Formula, Space group, System, Theory, Remark, Result
free pair of neutral neon and bismuth atoms, -, energetically most favorable electronic state identified, scalar-relativistic r2SCAN, -, E_HOMO at R = 0.6 Å -4.36 eV; E_HOMO at R = 0.7 Å -4.15 eV; E_HOMO at R = 0.8 Å -4.37 eV; E_HOMO at R = 0.9 Å -5.18 eV; E_HOMO at R = 1 Å -4.47 eV; E_HOMO at R = 1.1 Å -4.04 eV
Cl-terminated m-HfO2(-111) (9.2 Cl nm⁻²), -, "reaction Hf(CH3CN)2* + 4 Cl* → Hf vacancy + HfCl4(CH3CN)2(g) at a top Hf atom (originally bonded to 4 O and 3 Cl), 1.31 nm² supercell", ωB97M-V//r2SCAN+rVV10, not checked against measurements; a state may be metastable; includes the strain of a crowded layer; may include a rearrangement of the surface, ΔE_des of the etch product 2.04 eV
amorphous InGaZnO4, -, "H atom (of a hydroxyl; nearest O at 0.970 and 2.23 Å; its O has Zn at 2.00 Å (which has 4 O), In at 2.17 Å (5 O)) at interstitial H (charge +1; as a hydroxyl; nearest metals Zn at 2.4 Å, Ga at 2.5 Å, In at 2.8 Å, In at 2.9 Å and Zn at 2.9 Å)", LAK on r2SCAN geometries, "such values missed their lab check, which had only other elements; a learned potential made the glass; includes a lasting rearrangement of the glass", C_Q(²H) 0.285 MHz; ηQ 0.02
amorphous-Al2O3/β-Ga2O3(-201) stack, -, O atom (bonded to 3 Al at 1.75 to 1.87 Å; 3.0 Å from the defect's centre; 3.4 Å into the amorphous Al2O3 from the interface) at an O vacancy (charge +2; 5.4 Å into the amorphous Al2O3 from the interface) in a stack, PBEsol ΔSCF on HSE06 geometries, atoms' shifts narrowly missed their lab check; one small model of the interface; the glass has partly ordered; includes a wider rearrangement of the stack; atoms move off their sites; includes this model's interface dipole, core-level O 1s binding-energy shift (relative to the mean line inside the β-Ga2O3 without the defect) 0.94 eV; initial-state part of the O 1s shift (relative to the mean line inside the β-Ga2O3 without the defect) -0.15 eV; final-state (screening) part of the O 1s shift (relative to the mean line inside the β-Ga2O3 without the defect) 1.09 eV
Hf2CuGe4, Cmcm, "r2SCAN structure, axes c < a < b", r2SCAN + spin-orbit coupling, -, "ballistic-limit conductance per cross-sectional area, current crossing the (111) plane 0.342 ×10¹⁵ S/m²"
gas-phase dissociative ionization e⁻ + SiH3(SMe) → SiH3 + SMe⁺ + 2 e⁻, -, -, B2GP-PLYP-D3(BJ)//ωB97X-D3(BJ), not checked against measurements, thermodynamic threshold (T = 0 K) 12.65 eV
the gas-phase dissociative electron attachment e⁻ + SiCpF3 → SiF3 + Cp⁻, -, -, r2SCAN-D4//ωB97X-D3(BJ), not checked against measurements, thermodynamic threshold (T = 0 K) 1.54 eV
gas-phase reaction Mg(iPr-amd)2 + NH3 → Mg(NH2)(iPr-amd) + HiPr-amd, -, "iPr-amd: N,N'-diisopropylacetamidinato", ωB97M(2)//PBE0-D3(BJ), not checked against measurements, "reaction enthalpy change, ΔH_rxn (298 K) 118.8 kJ mol⁻¹"
gas-phase addition pathway from CrO2Cl2 + H2 to Cr(OH)2Cl2, -, -, transition-state theory with Eckart tunneling on r2SCAN-D4//ωB97X-D3(BJ), "not checked against measurements; needs a change of spin, so may be far slower; may be far slower at low pressure; a path in another spin may be far faster", base-10 logarithm of the bimolecular rate constant in cm³ molecule⁻¹ s⁻¹ for the singlet path at 100 °C in the high-pressure limit -27.7; base-10 logarithm of the bimolecular rate constant in cm³ molecule⁻¹ s⁻¹ for the singlet path at 200 °C in the high-pressure limit -24.8; base-10 logarithm of the bimolecular rate constant in cm³ molecule⁻¹ s⁻¹ for the singlet path at 300 °C in the high-pressure limit -22.8; base-10 logarithm of the bimolecular rate constant in cm³ molecule⁻¹ s⁻¹ for the singlet path at 400 °C in the high-pressure limit -21.3
the reaction CHCHCH(O)CHCCC* + O* → CCHCH(O)CHCCC* + OH* on Ru(10-11), -, -, RPBE//rev-vdW-DF2, not checked against measurements, "surface reaction energy ΔE, each adsorbate in its own cell -0.09 eV"
clean (110) facet of Mo, -, "reaction CF3C2H4SH → C3H4F3S* + H* (by S-H scission), surface cell area 1.12 nm²", RPBE//r2SCAN+rVV10, r2SCAN+rVV10 missed its lab check on barriers, energy barrier with respect to the adsorbed state 0.14 eV; TS energy relative to separated reactants -0.60 eV
"AlMe2(OiPr) adsorbed on Si(111), with one H on each top Si atom", -, "not dissociated, surface concentration 0.87E14 cm-2", HSE06-D3//r2SCAN+rVV10, "not checked against measurements; counts from the monomer, though the vapour can be largely dimers", "energy of adsorption, negative when adsorption is favorable -0.64 eV"
GaN, -, "F–vacancy defect pair (F_i–V_Ga), charge +1, spin 3/2, about C3v symmetry, nucleus: N with 4 Ga at 1.94 to 1.96 Å, 2.95 Å from the atom with the most spin, mean of 6 alike", PBEsol on HSE06 geometries, a state with opposed spins is lower; the ground state is unsure, ¹⁴N Fermi contact hyperfine constant 1.28 MHz; nitrogen-14 anisotropic hyperfine parameter (A∥ − a)/2 0.89 MHz; CQ(¹⁴N) 0.14 MHz; site spin magnetisation (Voronoi-cell integration) 0.051 electrons
CoAl, #221, "slip by [001] on (110), 2% biaxial tensile strain in the plane", PBEsol on r2SCAN geometries, not checked against measurements, "unstable stacking energy, atoms relaxed only perpendicular to the fault plane 1953 mJ/m²"
hydrogen-free a-SiOC containing 9 at.% carbon (Si42C10O64 cell), -, "reaction Si-O + HCl → Si-Cl + H-O of one molecule with one Si-O bond, local geometry of one 1.68 Å bond selected for low product-state energy: target Si linked to 3 O and 1 C, outgoing O to 2 Si with a bridging angle of 125°", rev-vdW-DF2 on r2SCAN+rVV10 geometries, "barely checked against measurements; the glass is a bond-switching model; probably about 0.2 eV too low, to judge by coupled cluster on molecules", ΔE‡ (relative to the separated gas molecule and glass) 0.27 eV; activation energy relative to the molecule's lowest-energy state next to the bond 0.75 eV
O⁻ + RhCl2⁺ ion-pair channel of gas-phase RhOCl2 under electron impact, -, -, PBE0-D3(BJ)//ωB97X-D3(BJ), not checked against measurements; a ground state's spin is unsure, thermodynamic threshold (T = 0 K) 12.00 eV
sinoite (Si2N2O), -, "vacancy–C defect pair (V_N–C_N), charge +3, spin 1/2, about C1 symmetry, nucleus: Si with 1 O at 1.61 Å and 3 N at 1.71 to 1.74 Å, 4.43 Å from the atom with the most spin", r2SCAN on HSE06 geometries, the isotropic part lacks core polarization, ²⁹Si a_iso -5.37 MHz; anisotropic ²⁹Si hyperfine constant b (A∥ = a + 2b) -0.68 MHz
interstitial H near the interface of HfO2/SiO2 on Si0.75Ge0.25(001) strained to Si, -, "1.6 Å into the amorphous SiO2 from interface 1, the upper (001) face of Si0.75Ge0.25 against SiO2, bonded to 1 O at charge +1, bonded to 1 Si at charge -1", DFT (r2SCAN), one site in one model; one charge is only metastable; a lower state of another sort isn't counted; the same calculation in HSE06 missed its lab check, (0/-1) charge transition level above the VBM of Si0.75Ge0.25 -1.55 eV
bare Mo(110) vs. a-TiO2 (4.1 OH/nm²), -, "initial uptake of MoO2Cl2 after the inhibitor (dimethylamino)trimethylsilane (100 Pa; a full layer wherever it stays), P_prec = 10 Pa", transition-state theory on rev-vdW-DF2//r2SCAN+rVV10 (no better than guessing on published processes), "this method missed its lab check on sticking probabilities; first steps on ideal surfaces, not a film's selectivity; one patch of a glass that a learned potential made; the limits are for a further step that takes 1 s or no time; this approach missed its lab check on selectivity; uptake on Mo(110) may be too high; uptake on TiO2 may be too low", lower limit of log_10[R_uptake(Mo(110))/R_uptake(TiO2)] at 400 °C 12.5; lower limit of log_10[R_uptake(Mo(110))/R_uptake(TiO2)] at 550 °C 11.0; upper estimate of log10 of the uptake rate on Mo(110) relative to TiO2 at 400 °C 15.5; upper estimate of log10 of the uptake rate on Mo(110) relative to TiO2 at 550 °C 15.9
N DB with two Si back bonds near the Si3N4/Al0.25Ga0.75N interfaces on the polar faces, -, "5.2 Å into the amorphous Si3N4 from interface 1, the metal face, (0001), of Al0.25Ga0.75N against Si3N4, total charge 0, reaction: N• + H2 → N-H + H", HSE06 + transition-state theory with a kT/h prefactor, one path at one site in one model; not checked against measurements, log₁₀ of the forward reaction rate (s⁻¹) including zero-point energy at 125 °C 5.7; log₁₀ of the forward reaction rate (s⁻¹) including zero-point energy at 400 °C 8.9; log10 of the ZPE-corrected reverse rate constant in s⁻¹ at 125 °C 3.3; log10 of the ZPE-corrected reverse rate constant in s⁻¹ at 400 °C 7.5
gas-phase reaction MoF4 + SiH4 → MoHF3 + SiH3F, -, -, ωB97M(2)//PBE0-D3(BJ), not checked against measurements, "reaction enthalpy change, ΔH_rxn (298 K) -40.9 kJ mol⁻¹"
(21-30) 180° domain wall in wurtzite SiC, -, "IDB*-type boundary kinked every 2½ cells, advancing by displacement of its kinks", HSE06 on r2SCAN+rVV10 geometries, not checked against measurements, "σDW 545.1 mJ/m²; Ea for one-step motion of the whole domain wall, per unit area 389.7 mJ/m²"
alpha-Al2O3, R-3c, "C on O's site next to C on O's site, charge +2", DFT (r2SCAN), -, "Al Bader charge (one atom, 1.9 Å from the defect center) 2.46 e; Al Bader charge (one atom, 2.3 Å from the defect center) 2.49 e; O Bader charge (one atom, 2.4 Å from the defect center) -1.66 e; average partial charge from Bader analysis of 3 oxygen atoms 2.5 Å away from the defect center -1.66 e; Al Bader charge (one atom, 2.5 Å from the defect center) 2.50 e; average partial charge from Bader analysis of 2 aluminum atoms 2.6 Å away from the defect center 2.49 e"
free pair of neutral carbon and barium atoms, -, energetically most favorable electronic state identified, scalar-relativistic r2SCAN, -, E_HOMO at R = 1.6 Å -3.81 eV; E_HOMO at R = 1.8 Å -3.34 eV; E_HOMO at R = 2 Å -2.76 eV
wurtzite GaN(0001) film sandwiched between N-terminated NbN(111) electrodes under short-circuit conditions, -, "single-domain slab with 8 cation planes, rock-salt-structured NbN strained to match it, abrupt contacts, planes indexed in the direction of the polarization", r2SCAN+rVV10, not checked against measurements, out-of-plane polar cation–anion displacement δz in cation plane 1 0.64 Å; out-of-plane polar cation–anion displacement δz in cation plane 2 0.63 Å; out-of-plane polar cation–anion displacement δz in cation plane 3 0.63 Å; out-of-plane polar cation–anion displacement δz in cation plane 4 0.63 Å; out-of-plane polar cation–anion displacement δz in cation plane 5 0.63 Å; out-of-plane polar cation–anion displacement δz in cation plane 6 0.63 Å
"indium gallium oxide (amorphous, 1 In per 2 Ga)", -, "O atom (neighbours Ga at 1.84 Å (which has 3 O), Ga at 1.88 Å (4 O), Ga at 2.01 Å (5 O); 3.0 Å from the defect) at an O vacancy (charge +1; the missing O was bonded to 3 Ga; nearest metals Ga at 2.0 Å, Ga at 2.1 Å, Ga at 2.4 Å, Ga at 2.8 Å and Ga at 3.3 Å)", HSE06 on r2SCAN geometries, a learned potential made the glass; this form is never the stable one in HSE06, s-channel spin population in the atom's projector augmented-wave sphere 0.005 electrons; spin-up minus spin-down p occupancy of the atom's PAW sphere 0.038 electrons
free pair of neutral aluminum and technetium atoms, -, energetically most favorable electronic state identified, scalar-relativistic r2SCAN, -, E_HOMO at R = 0.2 Å -3.54 eV; E_HOMO at R = 0.25 Å -3.44 eV; E_HOMO at R = 0.3 Å -3.35 eV; E_HOMO at R = 0.35 Å -3.28 eV; E_HOMO at R = 0.4 Å -3.54 eV; E_HOMO at R = 0.45 Å -5.10 eV
H on O's site in a stack of amorphous HfO2 and amorphous SiO2 between TiN(001) electrodes with 1.7 more O per nm², -, "2.1 Å from the outer electrode plane, interface 1 (a-HfO2), nearest neighbours 2 Hf + 1 Ti, 8.6×10¹³ per cm²", DFT-PBEsol, one site in one model; not checked against measurements, "E_form (EF = electrode Fermi level, μ referenced to molecular H2 and O2) 4.80 eV"
a-SiO2 (4.1 OH/nm²), -, "reaction O-[C5H13O2Si]* + HfCl4 → O-HfCl3* + [C5H13O2Si]Cl at a full inhibitor layer of trimethoxy(propyl)silane (bound by Si(nPr)(OMe)3 + H* → SiC5H13O2* + CH4O; 2.8 per nm²), surface cell area 1.45 nm², p = 10 Pa", transition-state theory on ωB97M-V//r2SCAN+rVV10, not checked against measurements; one patch of a glass that a learned potential made; the slab has a lower form; with estimated vibrations, log10 of the rate constant from the adsorbed state in s⁻¹ at 250 °C -11.7
free pair of neutral krypton and molybdenum atoms, -, "screened-to-unscreened ratio of the internuclear potential, for the lowest state found", scalar-relativistic r2SCAN, not checked against measurements, screening function at an interatomic distance of 3.5 Å 1.68e-06
the reaction HI* → H* + I* on Co/Si-terminated CoSi(100), -, -, rev-vdW-DF2, this method missed its lab check; the saddle is mainly another motion than the bond's breaking, forward activation barrier from the adsorbed reactant 0.05 eV; ETS − E(gas-phase reactant) -0.72 eV
the aqueous cleavage of the Si-Ge bond of Si(GeH3)(OH)2-GeH3 (a cluster model of SiGe) by HF, -, "3 further explicit waters, etchant at 1 mol/L, associative path", PBE0-D3(BJ)/SMD//B3LYP-D4, this method missed its lab check, "free energy of the pre-reaction complex with respect to the isolated reactants at 25 °C 16.3 kJ mol⁻¹; free energy of activation from the separated reactants to the first transition state at 25 °C (Si–F bond formation with 2 hydrogen transfers) 54.4 kJ mol⁻¹; free-energy difference at 25 °C (first intermediate, an adduct, minus separated reactants) 46.4 kJ mol⁻¹; free energy of intermediate 2, with the bond cleaved and a new group on the centre, relative to the isolated reactants at 25 °C 39.2 kJ mol⁻¹; ΔG of the product complex vs. separated reactants (25 °C) -81.9 kJ mol⁻¹"